Calculated properties

Boltzmann equation in PBEsol predicts that YVO4 (I4_1/amd) (temperature: 600) has an average phonon thermal conductivity at 600 K from Boltzmann transport with the PBEsol functional of 4.21 W/m·K, a lowest directional κ_L at 600 K from the PBEsol phonon Boltzmann transport equation of 3.68 W/m·K, a lattice thermal conductivity anisotropy κ_max/κ_min at 600 K (PBEsol, BTE) of 1.43, a mean relative phonon linewidth at 600 K (BTE, PBEsol) of 4.63 % and a fraction of lattice thermal conductivity due to wave-like tunneling at 600 K from the Boltzmann transport equation with PBEsol of 14.56 %.